Computed values

* monoclinic cobalt diantimonide: PET-MAD-S 1.6 (machine-learned potential) V/N 20.1 Å3/atom
* HfZr3Se8 (Pm): DFT (PBEsol) V/N 22.5 Å3/atom
* ZrBeSi (P63/mmc), -1.5% biaxial strain in the (10-10) plane: CHGNet 0.3.0 (machine-learned potential) V/N 14.6 Å3/atom
* TiZrO4 (P-4m2): vdW-DF-cx V/N 10.5 Å3/atom